## triclinic LiHCO3 (space group P-1), temperature: 300
HSE06+D3 results
HSE06 κph(300 K) along the crystallographic c axis from the Peierls–Boltzmann equation: 2.81 W/mK